Computed values

* Y2Ti2O7 (yttrium dititanate) [P2_1/c], (12-1) face: DFT (r2SCAN) ionization potential (IP) 6.4 eV
* MgCu2GeSe4 (001) surface [I-42m]: DFT (r2SCAN) ionization potential (IP) 5.0 eV
* GeTe2 [P21/c], (001) surface: r2SCAN+rVV10 ionization potential (IP) 5.2 eV
* BaNb2O6 (barium metaniobate) [Pbam], (010) face: DFT (r2SCAN) ionization potential (IP) 5.7 eV
* Ca2V3O8 [C2/m], (31-1) surface: DFT (r2SCAN) ionization potential (IP) 4.4 eV
* Ta2Mg3O8 (121) surface [I4_1/a]: DFT (r2SCAN) ionization potential (IP) 6.7 eV
* CrBa3O6 (110) surface [Cmc2_1], non-spin-polarized: r2SCAN+U ionization potential (IP) 3.8 eV
* β-PbO [Pbcm], (100) surface: r2SCAN+rVV10 ionization potential (IP) 5.0 eV